Simulation summary

SrCaAlTaO6 in F-43m by BLYP (remark: doubtful: it includes the strain energy of another functional's geometry) -> excess enthalpy over a mechanical mixture of Fm-3m Sr2AlTaO6 and Fm-3m Ca2AlTaO6 3.184 meV/atom